Simulation summary

formula  symmetry  case  method  remark  result  measured
In₄P₃Sb  R3m, rhombohedral  in the In₄As₃Sb lattice  GFN1-xTB (tight binding)  without LO-TO splitting  top zone-centre optical mode 312 cm-1  -
PtRaBr₆  R3̄m, rhombohedral  -  PET-MAD-S 1.6 (machine-learned potential)  -  bulk modulus B0 21 GPa  -
RhVZr₂  P4/mmm, tetragonal  -  HSE06 hybrid DFT  -  calculated E_gap 0.00 eV  -
PbLu₂I₂  R3̄m, rhombohedral  -2.25% (0001) biaxial strain  HSE06+D3(BJ)  -  volume 31.4 Å³/atom  -
ScTaO4  I41md  on the lattice of IrTaO4  r2SCAN meta-GGA  without LO-TO splitting  top zone-centre optical mode 883 cm-1  -
Sn₃PdCa₂  Cm, monoclinic  -  r2SCAN+SOC  -  heat of formation -0.65 eV per atom  -
Sr2Mg2HfScAu4  C222  -  HSE06 hybrid DFT  -  volume 24.6 Å³/atom  -
Sc₃S₂  R3̄m, rhombohedral  under uniaxial strain of +2.4% in the [0001] direction, other dimensions fixed  r2SCAN meta-GGA  -  300 K lattice-scattering resistivity in the basal plane 108.8 uOhm cm; e-ph resistivity at 300 K (I ∥ c) 71.19 uOhm cm; λep 0.437; mean free path of electrons at 300 K 2.749 nm  -
Cd₂MgO₃  P3̄m1, trigonal  -  GGA-PBEsol  -  lowest optical-branch frequency at the BZ center (negative for an imaginary mode) 94.24 cm-1; average lattice thermal conductivity at 300 K 5.561 W/m-K; κ_lat ⊥ c at 300 K 5.775 W/m-K; κph ∥ c at 300 K 5.135 W/m-K; isotropic average of the lattice thermal conductivity tensor at 300 K in the absence of isotopic disorder 5.645 W/m-K  -
Nb3RuMo4  P4/mmm  -  MACE-MPA-0 (machine-learned potential)  -  lowest optical-branch frequency at the BZ center (negative for an imaginary mode) 57.76 cm-1  -
Cu₇Si  Fm3̄m, cubic  +0.5% uniaxial strain parallel to [110]  PET-OMAD-S (machine-learned potential)  -  volume 11.4 Å³/atom  -
Al₂RuZr  F4̄3m, cubic  -  DFT-LDA  doubtful  effective mass of electrons 0.28 m0  -
YGe₂NbO₈  I4̄, tetragonal  -  r2SCAN meta-GGA  -  heat of formation -2.56 eV per atom  -
CdHg2Zn2S5  R3m  -  GGA-PBEsol  -  volume 22.6 Å³/atom  -
HfPtSSe3  P3m1  +1.5% biaxial strain in the (0001) plane  r2SCAN+D3(BJ)  -  calculated Eg (direct) 1.195 eV  -
GeV2C2Sn  P3m1  on the lattice of GeSi2C2Sn  r2SCAN-L  -  calculated E_gap 0.00 eV  -
Pd2AgSn  P4/mmm  -  GGA-PBEsol  doubtful  mean Fermi speed 6.837 10⁵ m/s  -
KPF6  Fm-3m  -  r2SCAN meta-GGA  -  calculated E_gap 8.17 eV  -
Rh₃BaGe₂  P6/mmm, hexagonal  -  HISS  doubtful: differences from other cells or methods may come from unequal k-meshes, smearings or other settings  density of states N(E) averaged over approximately EF ± 0.2 eV 0.250 states/eV per atom  -
CV2  P-3m1  -2.4% uniaxial strain along [11-20]  HSE06 hybrid DFT  -  lowest optical-branch frequency at the BZ center (negative for an imaginary mode) 223.4 cm-1  -
Al₂Co₃V  P4/mmm, tetragonal  +2.4% uniaxial strain parallel to [001]  HISS  -  density of states N(E) averaged over approximately EF ± 0.2 eV 0.355 states/eV per atom; spin polarisation in the vicinity of the Fermi level -11.82 %; largest single-site spin moment (m_max) 1.697 μ_B  -
Co₅SbTe₂  I4/mmm, tetragonal  -  rVV10  -  volume 17.5 Å³/atom  -
Sn₄SSe₃  R3̄m, rhombohedral  in the Pb₄SSe₃ lattice  PET-OMat-S (machine-learned potential)  without LO-TO splitting  top zone-centre optical mode 176 cm-1  -
Au₂ThRb₂Te₄  C2/m, monoclinic  in the K₂ThAu₂Te₄ lattice  GGA-PBEsol  -  lowest optical-branch frequency at the BZ center (negative for an imaginary mode) 13.88 cm-1  -
K₄SeTe  P4/mmm, tetragonal  -  GGA-PBEsol  -  G_VRH 7.70 GPa; polycrystalline Young's modulus (Hill) 19.85 GPa; second-order elastic constant C11 25.52 GPa; second-order elastic constant C12 11.15 GPa; second-order elastic constant C13 9.99 GPa  -
SnAg₃F₇  Cm, monoclinic  under 4 GPa pressure  GGA-PBEsol  -  b 7.156 Å; c-axis lattice parameter 6.031 Å; mass density 6.612 g/cm3; ⟨dNN⟩ 2.115 Å; distance from Ag to its farthest first-shell neighbor 2.605 Å; (V − V0)/V0 -7.499 %  -
Heusler SnCuRh₂  -  -  r2SCAN meta-GGA  -  mass density 11.06 g/cm3; ⟨dNN⟩ 2.665 Å; lattice constant a 6.154 Å; average Sn-site bond length (8 nearest neighbors) 2.665 Å  a = 6.146 Å (L21 Heusler, powder, 298 K)
NiPtIr₂  I4̄m2, tetragonal  in the Ir₂CoNi lattice  HSE06 hybrid DFT  -  net spin moment 0.31 μ_B/atom  -
Cu₂MgSiS₄  Pmn2₁, orthorhombic  +1.5% (001) biaxial strain, out-of-plane dimension fixed  r2SCAN0  -  calculated E_gap 3.94 eV  unstrained Cu2MgSiS4 (orthorhombic, Pmn21): band gap 3.2 eV
InCd₂Pt  P4/mmm, tetragonal  -  GGA-PBEsol  -  density of states N(E) averaged over approximately EF ± 0.2 eV 0.303 states/eV per atom; mean Fermi speed 10.85 10⁵ m/s; G_VRH 21.21 GPa; polycrystalline Young's modulus (Hill) 59.76 GPa; second-order elastic constant C11 139.7 GPa; second-order elastic constant C12 102.2 GPa  -
Sn₂HfS₅Se  P3m1, trigonal  -  DFT-LDA  -  harmonic mean of the directional hole effective masses 2.693 m0  -
GaAlNi₄Zr₄Sb₂  I4̄, tetragonal  -  LDA+U  -  volume 16.9 Å³/atom  -